Simulation summary

| formula | space group | functional | bulk modulus B$_0$ [GPa] |
|---|---|---|---|
| K$_2$AgIrH$_6$ | P$\bar{3}$m1 | PBEsol0+SOC | 24 |